MgIn3 in P4/mmm, started as P4/mmm
functional: GGA-PBEsol
remark: doubtful
mean Fermi velocity: 9.126 10⁵ m/s